Calculated properties

With HSE, we obtain for RuFe2Al3 [P4/mmm, tetragonal] a DOS within ~0.4 eV of EF of 0.302 states/eV per atom, a spin polarisation near the Fermi level of -25.07 % and a max. atomic spin moment ms of 2.599 μB.
With AM05, we obtain for NbIr [P4/mmm] a DOS within ~0.4 eV of EF of 0.853 states/eV per atom.
With GGA-PBEsol, we obtain for a neutral Mg vacancy in Ba3MgAg3 [P-1] (28-atom cell) a DOS within ~0.4 eV of EF of 0.694 states/eV per atom.
Calculations on a cadmium dopant on a platinum site (Cd_Pt) in 1T-platinum diselenide [P-3m1, trigonal] (1 in 9) with HSE06+D3(BJ) yield a DOS within ~0.4 eV of EF of 0.183 states/eV per atom.
With HSE, we obtain for a rhenium dopant on a germanium site (Re_Ge) in copper germanium telluride [Cm, monoclinic] (1 in 5) a DOS within ~0.4 eV of EF of 0.133 states/eV per atom.
Calculations on Cr2Ti2WC5 [R-3m, rhombohedral] with vdW-DF2 yield a DOS within ~0.4 eV of EF of 0.540 states/eV per atom, a spin polarisation near the Fermi level of 23.48 % and a max. atomic spin moment ms of 1.366 μB.
With GGA-PBEsol, we obtain for Mg2Sc2Pd [I4/mmm, tetragonal] (remark: doubtful: the average over energy may be far from the value at the Fermi level itself, and can even change the other way) a DOS within ~0.4 eV of EF of 0.826 states/eV per atom.
Calculations on a zinc dopant on a gallium site (Zn_Ga) in CaRh2GaSi [P4/nmm, tetragonal] (1 in 6) with r²SCAN yield a DOS within ~0.4 eV of EF of 0.342 states/eV per atom.
Calculations on a phosphorus dopant on a tellurium site (P_Te) (site 5 of 5) in La2Te5 [P21/m, monoclinic] (1 in 20) with MVS yield a DOS within ~0.4 eV of EF of 0.192 states/eV per atom.
With vdW-DF2, we obtain for TiVMo2Pd2 [Imma, orthorhombic] a DOS within ~0.4 eV of EF of 0.746 states/eV per atom.
Calculations on HfPd2P2 [P-3m1, trigonal] with WC yield a DOS within ~0.4 eV of EF of 0.546 states/eV per atom.
Calculations on a neutral In vacancy in HfPd6In [P4/mmm] (32-atom cell) with HSE yield a DOS within ~0.4 eV of EF of 0.377 states/eV per atom.
With rVV10, we obtain for a bromine dopant on a selenium site (Br_Se) (site 1 of 8) in Hf3Ta2S2Se8 [P1, triclinic] (1 in 16) a DOS within ~0.4 eV of EF of 0.281 states/eV per atom.
Calculations on Ru2Al3 [I4/mmm] with r²SCAN+SOC yield a DOS within ~0.4 eV of EF of 0.291 states/eV per atom.
With GGA-PBEsol, we obtain for a platinum dopant on an iridium site (Pt_Ir) in Ru3Ir2Co [P-3m1, trigonal] (25% Pt) a DOS within ~0.4 eV of EF of 1.133 states/eV per atom, a spin polarisation near the Fermi level of -4.48 %, a M_tot per cell of 2.158 μB and a max. atomic spin moment ms of 1.207 μB.
With r²SCAN+SOC, we obtain for a neutral rhodium-on-vanadium antisite defect (Rh_V) in Hf2V3Rh [R-3m, rhombohedral] (24-atom cell) a DOS within ~0.4 eV of EF of 0.838 states/eV per atom.
Calculations on a neutral gold monovacancy (V_Au) (6-fold site) in SrAu3Sn3 [Pmmn, orthorhombic] (28-atom cell) with r²SCAN+SOC yield a DOS within ~0.4 eV of EF of 0.328 states/eV per atom.
Calculations on PtSeTe [P-3m1] with LDA yield a DOS within ~0.4 eV of EF of 0.364 states/eV per atom.
With HSE, we obtain for a neutral Ag-on-Au antisite (site 7 of 7) in Au13Ag3 [Amm2] (32-atom cell) a DOS within ~0.4 eV of EF of 0.233 states/eV per atom.
Calculations on a copper dopant on an iridium site (Cu_Ir) in TiIrCoAl [P4mm, tetragonal] (1 in 8) with HSE yield a DOS within ~0.4 eV of EF of 0.326 states/eV per atom.
Calculations on a neutral lanthanum monovacancy (V_La) (site 1 of 2) in SrLaO [P-1, triclinic] (36-atom cell) with GGA-PBEsol yield a DOS within ~0.4 eV of EF of 0.924 states/eV per atom.
Calculations on Ti10Ga3As3 [P-62m, hexagonal] with GGA-PBEsol yield a DOS within ~0.4 eV of EF of 0.763 states/eV per atom.
With SOGGA, we obtain for Sb substituting for Ge in ScZnGe [P63/mmc] (1 in 12) a DOS within ~0.4 eV of EF of 0.279 states/eV per atom.
With v2-sregTM, we obtain for a neutral N vacancy (next to 6 Zr) in YZr3N4 [Pm-3m] (32-atom cell) a DOS within ~0.4 eV of EF of 0.318 states/eV per atom.
Calculations on a boron dopant on a carbon site (B_C) in V3AlC2 [P63/mmc, hexagonal] (1 in 16) with HSE yield a DOS within ~0.4 eV of EF of 0.345 states/eV per atom.
With r²SCAN, we obtain for L12 ZrAl3 [Pm-3m] a DOS within ~0.4 eV of EF of 0.427 states/eV per atom.
Calculations on a bismuth dopant on an antimony site (Bi_Sb) in CsNaCd2Sb2 [P-3m1, trigonal] (1 in 8) with HSE yield a DOS within ~0.4 eV of EF of 0.042 states/eV per atom.
Calculations on Hf2ZrTaS8 [Cm, monoclinic] with r²SCAN+D3(BJ) yield a DOS within ~0.4 eV of EF of 0.277 states/eV per atom.
Calculations on a lead dopant on a platinum site (Pb_Pt) (site 2 of 3) in PtNiAl3 [P3m1, trigonal] (1 in 12) with GGA-PBEsol yield a DOS within ~0.4 eV of EF of 0.230 states/eV per atom.
With r²SCAN, we obtain for an antimony dopant on a sulfur site (Sb_S) (site 2 of 6) in NbWS3Se [P3m1, trigonal] (1 in 24) (remark: doubtful: the cells may differ in a second way, such as a distortion that only some of them made, so their differences needn't come from the stated change) a DOS within ~0.4 eV of EF of 0.438 states/eV per atom.
With HSE, we obtain for a neutral V vacancy in VTaO4 [I-4m2] (30-atom cell) a DOS within ~0.4 eV of EF of 0.054 states/eV per atom, a spin polarisation near the Fermi level of 99.97 %, a M_tot per cell of 5 μB and a max. atomic spin moment ms of 1.076 μB.
Calculations on a vanadium dopant on a tin site in IrSn [P-3m1, trigonal] (1 in 18) with HSEsol yield a DOS within ~0.4 eV of EF of 0.292 states/eV per atom.